Simulation summary

formula & symmetry & functional & remark & mixing energy relative to Sn$_{4}$SSe$_{2}$Te and Pb$_{4}$SSe$_{2}$Te in the P4/mmm structure [meV/atom] \\
\hline
Pb$_{5}$S$_{2}$Se$_{4}$Sn$_{3}$Te$_{2}$ & I4/mmm, No. 139 & PET-MAD-S 1.6 (machine-learned potential) & doubtful: the cell and its end members may not have kept one structure & 8.472 \\